First-principles data

According to TASK on r²SCAN geometries, the F-43m GaSb host with zinc incorporated at 3.12% of the gallium lattice positions (5.5×10²⁰ cm⁻³) (periodic array of neutral dopants, at the undoped r2SCAN+rVV10 lattice, no spin-orbit coupling) (remark: not checked against measurements) has an impurity scattering potential for holes (rms matrix element times cell volume) at q = 0.52 Å⁻¹ and 0.30 eV from the valence band edge of 50 eV Å³.

According to HSE06 on r²SCAN geometries, GaAlAs2 (P-4m2) with Be on 6.25% of the Al sites (6.8×10²⁰ cm⁻³) (ordered alloy, periodic array of neutral dopants, at the undoped r2SCAN lattice, no spin-orbit coupling) (remark: not checked against measurements) has an impurity scattering potential for holes (rms matrix element times cell volume) at q = 0.55 Å⁻¹ and 0.21 eV from the valence band edge of 12 eV Å³.

According to TASK on r²SCAN geometries, the F-43m GaSb host with magnesium incorporated at 3.12% of the gallium lattice positions (5.5×10²⁰ cm⁻³) (periodic array of neutral dopants, at the undoped r2SCAN+rVV10 lattice, no spin-orbit coupling) (remark: not checked against measurements) has an impurity scattering potential for holes (rms matrix element times cell volume) at q = 0.52 Å⁻¹ and 0.30 eV from the valence band edge of 51 eV Å³.

According to TASK on r²SCAN geometries, InSb (F-43m) with Zn on 1.56% of the In sites (2.3×10²⁰ cm⁻³) (periodic array of neutral dopants, at the undoped r2SCAN+rVV10 lattice, no spin-orbit coupling) (remark: not checked against measurements) has an impurity scattering potential for holes (rms matrix element times cell volume) at q = 0.42 Å⁻¹ and 0.18 eV from the valence band edge of 40 eV Å³.

According to TASK on r²SCAN+rVV10 geometries, γ-InSe (R3m) with 2 at.% of the Se sublattice occupied by P (3.4×10^20 cm^-3) (bulk layered crystal, periodic array of neutral dopants, site beside 3 In (in its layer's lower half, along z), at the undoped r2SCAN+rVV10 lattice, site symmetry 3m, no spin-orbit coupling) (remark: not checked against measurements; another form is close in energy, and other methods may prefer it) has an impurity scattering potential for holes (rms matrix element times cell volume) at q = 0.62 Å⁻¹ and 0.27 eV from the valence band edge of 260 eV Å³.

At the TASK on r²SCAN geometries level, the F-43m BP host with germanium incorporated at 1.56% of the phosphorus lattice positions (6.7×10²⁰ cm⁻³) (periodic array of neutral dopants, at the undoped r2SCAN lattice, no spin-orbit coupling) (remark: not checked against measurements) shows an impurity scattering potential for holes (rms matrix element times cell volume) at q = 0.60 Å⁻¹ and 0.33 eV from the valence band edge of 35 eV Å³.

At the LAK on r²SCAN geometries level, the F-43m GaSb host with beryllium incorporated at 3.12% of the gallium lattice positions (5.5×10²⁰ cm⁻³) (periodic array of neutral dopants, at the undoped r2SCAN+rVV10 lattice, no spin-orbit coupling) (remark: not checked against measurements) shows an impurity scattering potential for holes (rms matrix element times cell volume) at q = 0.52 Å⁻¹ and 0.30 eV from the valence band edge of 25 eV Å³.

According to HSE06 on r²SCAN geometries, AlSb (space group F-43m) doped with Zn to 1.1×10²¹ cm⁻³ (6.25% substitution of Al) (periodic array of neutral dopants, at the undoped r2SCAN+rVV10 lattice, no spin-orbit coupling) (remark: not checked against measurements) has an impurity scattering potential for holes (rms matrix element times cell volume) at q = 0.72 Å⁻¹ and 0.22 eV from the valence band edge of 83 eV Å³.

At the HSE06 on r²SCAN geometries level, GaSb (space group F-43m) doped with C to 1.1×10²¹ cm⁻³ (6.25% substitution of Sb) (periodic array of neutral dopants, at the undoped r2SCAN+rVV10 lattice, no spin-orbit coupling) (remark: not checked against measurements) shows an impurity scattering potential for holes (rms matrix element times cell volume) at q = 0.73 Å⁻¹ and 0.32 eV from the valence band edge of 130 eV Å³.

According to LAK on r²SCAN geometries, the F-43m AlSb host with silicon incorporated at 3.12% of the antimony lattice positions (5.4×10²⁰ cm⁻³) (periodic array of neutral dopants, at the undoped r2SCAN+rVV10 lattice, no spin-orbit coupling) (remark: not checked against measurements) has an impurity scattering potential for holes (rms matrix element times cell volume) at q = 0.51 Å⁻¹ and 0.21 eV from the valence band edge of 29 eV Å³.

According to r²SCAN, the F-43m InSb host with cadmium incorporated at 1.56% of the indium lattice positions (2.3×10²⁰ cm⁻³) (periodic array of neutral dopants, at the undoped r2SCAN+rVV10 lattice, no spin-orbit coupling) (remark: not checked against measurements) has an impurity scattering potential for holes (rms matrix element times cell volume) at q = 0.42 Å⁻¹ and 0.18 eV from the valence band edge of 57 eV Å³.

At the r²SCAN level, GaP (F-43m) with Zn on 1.56% of the Ga sites (3.9×10²⁰ cm⁻³) (periodic array of neutral dopants, at the undoped r2SCAN lattice, no spin-orbit coupling) (remark: not checked against measurements) shows an impurity scattering potential for holes (rms matrix element times cell volume) at q = 0.50 Å⁻¹ and 0.20 eV from the valence band edge of 39 eV Å³.